Computed values

crystal	case	functional	remark	¹¹⁹Sn isotropic hyperfine parameter [MHz]	anisotropic ¹¹⁹Sn hyperfine coupling constant b (A∥ = a + 2b) [MHz]
cassiterite (stannic oxide)	point defect Mn$_{\mathrm{Sn}}$, charge +1, spin 2, about C2v symmetry, nucleus: Sn with 6 O at 2.06 to 2.09 Å, 3.16 Å from the atom with the most spin, mean of 2 alike	r2SCAN on HSE06 geometries	the isotropic part lacks core polarization	-80.4	-2.48